Simulation summary

| crystal | space group | case | theory | remark | result |
|---|---|---|---|---|---|
| alpha-quartz beryllium difluoride | P3121 | B incorporated on the Be sublattice, on 1 of 9 sublattice sites | DFT-PBE | - | cell length a 4.933 Å; lattice parameter c 5.409 Å; average distance from the dopant site to its 4 nearest neighbors 1.425 Å; relative variation of the volume per atom 5.662 % |
| ordered Ta0.5Nb0.5N(100) slab | Imm2 | 7.4 Å thick | WC | doubtful: it includes the strain energy of another functional's geometry | E_surf 3.42 J/m2 |
| ordered Sn0.5Ge0.5Se | Pmc21 | two-dimensional structure, 3 monolayers | GLLB-SC | - | calculated minimum direct band gap 1.190 eV |
| CrMoW2N4 | Cm | - | DFT-PBEsol | - | formation energy from the elements -0.47 eV per atom |
| ordered TaAs0.5P0.5 | Imm2 | - | SevenNet-l3i5 (machine-learned potential) | - | Hill shear modulus 88.08 GPa; Young's modulus (Voigt–Reuss–Hill average) 228.1 GPa |
| L10 NiCo(110) slab | P4/mmm | 6.9 Å thick | DFT-PBEsol | - | mean nearest-neighbor separation 2.371 Å; film thickness (nucleus to nucleus) 5.060 Å; minimum nearest-neighbour distance 2.355 Å |
| Ti3Ga2Be | P-3m1 | - | DFT-PBEsol | doubtful: the cell and its end members may not have kept one structure | mixing enthalpy with respect to Pm-3m BeTi and Pm-3m GaTi 6.095 meV/atom |
| wurtzite GaP | P63mc | neutral H interstitial, 36-atom cell, Ga-rich | PET-OMat-S (machine-learned potential) | - | defect formation energy 1.21 eV |
| LiMnNbO4 | P4322 | - | DFT-PBE | - | calculated widest DOS gap near the Fermi level EF 1.181 eV; calculated energy gap between occupied and unoccupied states 1.181 eV |
| RuNiAl2 | P4/mmm | - | DFT-PBE | - | formation energy from the elements -0.68 eV per atom |
| ordered In0.5Ga0.5P(11-20) slab | P3m1 | 4.0 Å thick | HSE06@PBE | - | EA 3.53 eV |
| Na3AsP2H18 | P-3m1 | - | DFT-HSE06 | doubtful: the step to a band edge, which was taken from another method's bands, may not hold here | calculated electronic band gap 0.88 eV |
| VNbO4 | P-421m | (100) surface, 7.0 Å film | SevenNet-l3i5 (machine-learned potential) | - | E_surf 0.94 J/m2 |
| epsilon-gallium monotelluride | P-6m2 | two-dimensional structure, 2 monolayers | rev-vdW-DF2 | doubtful | EA 4.20 eV |
| tantalum(III) nitride | - | (10-10) thin film, ca. 7 Å thick, outermost tantalum exchanged for vanadium | DFT (LDA) | - | calculated electronic band gap 0.00 eV |
| Pt2YSi2(100) slab | P4/nmm | 8.4 Å thick | DFT-PBE | - | E_surf 1.26 J/m2 |